Simulation summary

Q: What does HSE06 on r2SCAN+rVV10 geometries give for a 5-layer stack of BN in Ab Ca Ac Ba Ab stacking (stacking sequence read from the bottom up, capital letters denote anions) (remark: not checked against measurements)?
A: The difference in mean electrostatic potential at the atomic sites (layer 2 minus layer 1, counted from the bottom) is -89.1 mV, the difference in mean electrostatic potential at the atomic sites (layer 3 minus layer 2, counted from the bottom) is -3.8 mV, the difference in mean electrostatic potential at the atomic sites (layer 4 minus layer 3, counted from the bottom) is -115.1 mV and the difference in mean electrostatic potential at the atomic sites (layer 5 minus layer 4, counted from the bottom) is -23.2 mV.

Q: What does rev-vdW-DF2 with spin-orbit coupling give for 3-layer WSe2 with AbA CaC AbA stacking (stacking sequence read from the bottom up, capital letters denote anions) (remark: not checked against measurements)?
A: The difference in mean electrostatic potential at the atomic sites (layer 2 minus layer 1, counted from the bottom) is 59.7 mV and the difference in mean electrostatic potential at the atomic sites (layer 3 minus layer 2, counted from the bottom) is -59.7 mV.